Calculated properties

* Co1 Ga1 Ru1 Zr1 (F-43m): DFT (PBEsol) enthalpy of formation -0.52 eV/atom
* Fe1 Ni1 Si2 (P4/mmm): DFT (PBEsol) calculated energy gap 0.00 eV
* alpha-PbO2-type SnO2 (Pbcn), +5.4% shear strain between [010] and [100]: DFT (PBEsol) strain energy 12.42 meV/atom, σ_shear 6.149 GPa
* Al4 As3 Ga2 P3 (P3m1): DFT (LDA) reciprocal of the direction-averaged inverse hole effective mass 0.306 m0
* Bi2 Cd1 N8 P2 Zn3 (P1): DFT (PBEsol) static k value 21.6
* Y2PtGa3 (Cm): hybrid DFT (HSE06) (remark: doubtful: it includes the strain energy of another functional's geometry) enthalpy of formation -1.00 eV/atom
* Al2 As5 In4 P1 (P3m1): PET-OMAD-S (machine-learned potential) K0 60 GPa
* In1 Zn1 (Fd-3m): HISS+SOC calculated energy gap 0.00 eV